Computed values

trimagnesium diborate [Pnnm] by diffusion Monte Carlo on cohesion (with LDA's fixed nodes) -> cohesive energy by diffusion Monte Carlo 5.97 eV per atom
Ca3Al2O6 [I4/mmm] by diffusion Monte Carlo on cohesion (with LDA's fixed nodes) -> cohesive energy by diffusion Monte Carlo 5.91 eV per atom
O25P6Sr10 [P3] by diffusion Monte Carlo on cohesion (with LDA's fixed nodes) -> cohesive energy by diffusion Monte Carlo 5.70 eV per atom
Na3SbTe3 [P213] by diffusion Monte Carlo on cohesion (with LDA's fixed nodes) -> cohesive energy by diffusion Monte Carlo 2.66 eV per atom
Ba(H2Se)(SeH)2 [Pmc21] by diffusion Monte Carlo on cohesion (with LDA's fixed nodes) -> cohesive energy by diffusion Monte Carlo 3.04 eV per atom
ordered Sr0.8Ca0.2Cl2 [Immm] by diffusion Monte Carlo on cohesion (with LDA's fixed nodes) -> cohesive energy by diffusion Monte Carlo 4.28 eV per atom
dirubidium telluride [P63/mmc] by diffusion Monte Carlo on cohesion (with LDA's fixed nodes) -> cohesive energy by diffusion Monte Carlo 2.51 eV per atom
NaAlTe2 [I4/mcm] by diffusion Monte Carlo on cohesion (with LDA's fixed nodes) -> cohesive energy by diffusion Monte Carlo 3.20 eV per atom
AsBrLi6O5 [F-43m] by diffusion Monte Carlo on cohesion (with LDA's fixed nodes) -> cohesive energy by diffusion Monte Carlo 4.20 eV per atom
Sr2H3I [P-3m1] by diffusion Monte Carlo on cohesion (with LDA's fixed nodes) -> cohesive energy by diffusion Monte Carlo 3.02 eV per atom
SbSe2 [C2/m] by diffusion Monte Carlo on cohesion (with LDA's fixed nodes) -> cohesive energy by diffusion Monte Carlo 2.79 eV per atom
Cs2Rb5O2Br3 [I4/mmm] by diffusion Monte Carlo on cohesion (with LDA's fixed nodes) -> cohesive energy by diffusion Monte Carlo 2.87 eV per atom
Al2BaO7Sb2 [R32] by diffusion Monte Carlo on cohesion (with LDA's fixed nodes) -> cohesive energy by diffusion Monte Carlo 5.42 eV per atom
FO4Sb3 [P2/c] by diffusion Monte Carlo on cohesion (with LDA's fixed nodes) -> cohesive energy by diffusion Monte Carlo 4.06 eV per atom
ordered LiTe0.5S1.5 [P21/c] by diffusion Monte Carlo on cohesion (with LDA's fixed nodes) -> cohesive energy by diffusion Monte Carlo 3.14 eV per atom
Na4P4SiSr2 [Cc] by diffusion Monte Carlo on cohesion (with LDA's fixed nodes) -> cohesive energy by diffusion Monte Carlo 3.14 eV per atom